First-principles data

Formula	System	Theory	Remark	Result
Cl-modified a-HfO2 (O → 2 Cl, 0.8 per nm²), initially bare	recoil ejection of Hf from the surface, kick along the outward normal to the Hf atom, which has 5 Hf-O and 1 Hf-Cl bonds to the surface and lies 1.50 Å below the highest atom, 1.19 nm² cell at 0 K, one trajectory after a recoil of 18.69 eV, the departing fragment being the kicked atoms with any ligands that hung on them, less any that have broken away	r²SCAN molecular dynamics	a learned potential made the glass	rise of the departing fragment at 113.92 fs 3.50 Å; rise of the departing fragment at 150.38 fs 4.04 Å; rise of the departing fragment at 183.37 fs 4.53 Å; rise of the departing fragment at 226.39 fs 5.02 Å; rise of the departing fragment at 286.26 fs 5.53 Å
wurtzite ZnO(10-10), initially bare, with O replaced by 2 Cl at 1.5 per nm²	recoil ejection of Zn from the surface, kick along the outward normal to the Zn atom, which has 2 Zn-O and 2 Zn-Cl bonds to the surface and lies 2.85 Å below the highest atom, 1.34 nm² cell at 0 K, one trajectory after a recoil of 13.85 eV, the departing fragment being the kicked atoms with any ligands that hung on them, less any that have broken away	r²SCAN molecular dynamics	-	rise of the departing fragment at 8.43 fs 0.53 Å; rise of the departing fragment at 17.53 fs 1.07 Å; rise of the departing fragment at 25.57 fs 1.51 Å; rise of the departing fragment at 35.45 fs 2.03 Å; rise of the departing fragment at 45.85 fs 2.56 Å; rise of the departing fragment at 55.38 fs 3.00 Å